Calculated properties

When LiInO2 [I4_1/amd] is calculated with DFT-PBE, the a-axis length is 4.375 Å and the lattice parameter c is 9.521 Å. In the lab, it shows a = 4.316, c = 9.347 Å (tetragonal, α-LiFeO2 type, X-ray diffraction). When Y3InGa2N6 [Cm] is calculated with DFT-PBEsol, the harmonic average of the effective mass of holes over crystal directions is 0.626 m₀. When BiSbTe3 [Immm] is calculated with DFT-PBE, the average DOS within approximately ±0.4 eV of the Fermi level is 0.664 states/eV per atom. We ran PET-OMat-S (machine-learned potential) on the (11-20) face of TaNbN2 [P-6m2] (8.8-Å-thick slab) and found that its surface energy γ is 2.67 J/m2. We ran DFT (LDA) on a neutral arsenic monovacancy (VAs) (site 2 of 4) in Ga2Al3As4Sb [Cm] (30-atom supercell, referenced to the pure elements) (remark: doubtful: it includes the strain energy of another functional's geometry) and found that its defect formation energy is 4.19 eV. We ran PET-OMAD-S (machine-learned potential) on Ga2Te2S [Cc] and found that its modulus of rigidity (Hill average) is 12.51 GPa, its isotropic Young's modulus in the Voigt–Reuss–Hill (VRH) scheme is 32.10 GPa, its ω_max(Γ) of the simulation cell is 316.5 cm⁻¹, its VRH Poisson's ratio is 0.283, its aggregate compressional wave velocity VP is 2.875 km s⁻¹ and its shear sound speed (polycrystalline) is 1.582 km s⁻¹. When W3GeSi5 [C2] is calculated with MACE-MPA-0 (machine-learned potential), the ΔHf is -0.21 eV atom⁻¹. When a film with its surfaces parallel to the (100) planes of RhCo (approximately 8 Å in thickness, {0001}-oriented in the parent hexagonal frame, nickel in place of the outermost cobalt) is calculated with AM05, the average DOS within approximately ±0.2 eV of the Fermi level is 1.593 states/eV per atom, the spin polarisation near the Fermi level is -10.24 % and the max. atomic spin moment ms is 1.812 Bohr magnetons. When the (010) face of HfTiO4 [Pc] (9.8-Å-thick slab) is calculated with DFT (LDA), the average nearest-neighbor distance is 1.883 Å, the separation of the film's two opposite outermost atomic planes is 9.499 Å and the shortest interatomic distance d_min is 1.766 Å. We ran DFT-PBEsol on the (001) face of Mn2Fe3 [C2/m] (8.8-Å-thick slab) and found that its WF is 4.12 eV. We ran GFN1-xTB (tight binding) on Al12As9SbP2 [Pm] and found that its V/N is 21.8 Å3/atom. We ran DFT-PBEsol on the (11-20) surface of CaCdGeP2 [P63mc] (5.9 Å film) and found that its electron affinity χ is 4.63 eV.